Calculations on a neutral interstitial helium atom in monoclinic Cu₂Ga₂LaMg (C2/m) (pure-element reservoirs, 24-atom supercell) with optPBE-vdW (remark: doubtful: it includes the strain energy of another functional's geometry) yield a formation energy E_f of 1.25 eV.
Calculations on a neutral scandium monovacancy in tetragonal Cu₂O₅Sc₂Se₂Sr₃ (I4/mmm) (pure-element reservoirs, 28-atom supercell) with vdW-DF (remark: doubtful: it includes the strain energy of another functional's geometry) yield a formation energy E_f of 11.78 eV.
With HSE06, we obtain for a neutral Ta-on-Al antisite in Ta5AlSi2 (I4/mcm) (32-atom cell, from the pure elements) (remark: doubtful: it includes the strain energy of another functional's geometry) a formation energy E_f of 2.91 eV.
With LDA, we obtain for a neutral magnesium-on-lead antisite defect (next to 3 S and 3 Se) in monoclinic Mg₂Pb₃S₄Se (C2/m) (pure-element reservoirs, 30-atom supercell) (remark: doubtful: it includes the strain energy of another functional's geometry) a formation energy E_f of -1.26 eV.
Calculations on a neutral O interstitial in TaMoCN (P-3m1) (32-atom cell, from the pure elements) with r²SCAN+rVV10 yield a formation energy E_f of 0.81 eV.
Calculations on a neutral niobium monovacancy (site 2 of 2) in trigonal HfN₃NbTa (P3m1) (pure-element reservoirs, 48-atom supercell) with r²SCAN+SOC (remark: doubtful: it includes the strain energy of another functional's geometry) yield a formation energy E_f of 3.32 eV.
With PBEsol, we obtain for a neutral cadmium self-interstitial in orthorhombic AsBiCd₂O₆ (Cmc2₁) (pure-element reservoirs, 40-atom supercell) a formation energy E_f of 2.79 eV.
With r²SCAN+rVV10, we obtain for a neutral lead monovacancy in rhombohedral F₆PbPd (R3̄m) (pure-element reservoirs, 32-atom supercell) a formation energy E_f of 8.67 eV.
With HSE06, we obtain for a neutral Se vacancy (site 1 of 3) in a sheet of WMoSSe3 (36-atom cell, from the pure elements) a formation energy E_f of 2.70 eV.
With optB88-vdW, we obtain for a neutral tellurium-on-selenium antisite defect (next to 3 Hf) in trigonal ordered Hf₀.₅Zr₀.₅SeTe (P3̄m1) (pure-element reservoirs, 48-atom supercell) (remark: doubtful: it includes the strain energy of another functional's geometry) a formation energy E_f of 0.88 eV.
Calculations on a neutral carbon monovacancy (next to 6 Nb) in rhombohedral C₃Nb₂Zr₂ (R3̄m) (pure-element reservoirs, 28-atom supercell) with PBEsol yield a formation energy E_f of 0.36 eV.
Calculations on a neutral interstitial hydrogen atom in tetragonal ordered Ge₀.₃₇₅Si₀.₆₂₅ (P4̄m2) (32-site supercell, μ_Ge at the Ge-rich limit) with PBEsol yield a formation energy E_f of 1.34 eV.
With PET-OMAD-S (machine-learned potential), we obtain for a neutral gold monovacancy in trigonal AuPd₂Se₃ (P3̄m1) (pure-element reservoirs, 36-atom supercell) a formation energy E_f of 0.29 eV.
With PBEsol, we obtain for a neutral silver monovacancy (site 3 of 5) in tetragonal Ag₁₂GaZn₃ (P4/mmm) (pure-element reservoirs, 32-atom supercell) a formation energy E_f of 0.77 eV.
With r2SCAN, we obtain for a neutral platinum monovacancy (site 2 of 4) in triclinic Cu₄Pt₇ (P1̄) (33-site supercell, μ_Cu at the Cu-rich limit) a formation energy E_f of 1.02 eV.
Calculations on a neutral indium-on-gallium antisite defect (site 3 of 3) in tetragonal As₇Ga₆In (I4̄m2) (pure-element reservoirs, 28-atom supercell) with r2SCAN yield a formation energy E_f of 0.29 eV.